Calculated properties

1. gamma-Si3N4, V_{N}^{0}, 28-atom host supercell: GGA-PBE (remark: doubtful) total magnetic moment per cell 0.333 μ_B, highest spin magnetic moment among all atomic sites 0.033 μ_B
2. monoclinic SbPO5 in C2/c, F_{O} (site 3 of 3), site fraction 1/20: optB88-vdW total magnetic moment per cell 0.969 μ_B, highest spin magnetic moment among all atomic sites 0.261 μ_B
3. hexagonal Mg3SeTe2 in P63mc, In_{Mg} (next to 1 Se and 3 Te), site fraction 1/18: GGA-PBE (remark: doubtful) total magnetic moment per cell 0.334 μ_B, highest spin magnetic moment among all atomic sites 0.076 μ_B
4. tetragonal Hf3ZrO8 in I-42m, V_{Hf}^{0} (site 2 of 2), 48-atom host supercell: GGA-PBE total magnetic moment per cell 4 μ_B, highest spin magnetic moment among all atomic sites 0.602 μ_B
5. rhombohedral Mg2GeSiO6 in R3, In_{Si}, site fraction 1/4: GGA-PBE total magnetic moment per cell 0.998 μ_B, highest spin magnetic moment among all atomic sites 0.076 μ_B
6. trigonal Mo2Se3Te in P3m1, N_{Se} (site 3 of 3), (0001)-oriented, in-plane biaxial strain of -1.5%, 1 of 12 sites doped: PBE+D3(BJ) (remark: doubtful) total magnetic moment per cell 0.106 μ_B, highest spin magnetic moment among all atomic sites 0.011 μ_B
7. trigonal CdBeSeTe in P3m1, Bi_{Se}, site fraction 1/9: GGA-PBE (remark: doubtful: the moment doesn't fit the electron count, so bands are partly filled on this k-mesh) total magnetic moment per cell 0.750 μ_B, highest spin magnetic moment among all atomic sites 0.082 μ_B
8. trigonal MoSSe in P3m1, Sb_{Mo} (site 4 of 4), dopant: Sb, 8.33%: vdW-DF-C09 (remark: doubtful) total magnetic moment per cell 0.320 μ_B, highest spin magnetic moment among all atomic sites 0.116 μ_B